Computed values

At the r²SCAN level, Pb substituting for Zr (site 2 of 2) in Zr3SiO (space group Cmcm) (5.56% Pb) shows a lattice constant a of 3.580 Å, a lattice constant b of 11.04 Å, a lattice constant c of 8.472 Å, a mean distance from the doped site to its 2 nearest neighbours of 2.787 Å and a change in volume per atom of 1.506 %.
According to PBEsol, an O dopant on a Br site in hexagonal lanthanum tribromide (5.56% O doping) has a lattice constant a of 8.063 Å, a lattice constant c of 4.320 Å, a mean distance from the doped site to its 11 nearest neighbours of 3.368 Å and a change in volume per atom of 0.840 %.
According to r²SCAN, a Li dopant on a Pt site in L10 NiPt (sublattice concentration 1/16) has a lattice constant a of 2.699 Å, a lattice constant c of 3.581 Å, a mean distance from the doped site to its 12 nearest neighbours of 2.617 Å and a change in volume per atom of -0.551 %.
At the r²SCAN level, Zn substituting for Al (site 2 of 2) in MgAl4O7 (space group C2/c) (1 in 16) shows a lattice constant a of 12.36 Å, a lattice constant b of 8.697 Å, a lattice constant c of 5.290 Å, a mean distance from the doped site to its 4 nearest neighbours of 1.907 Å and a change in volume per atom of 0.954 %.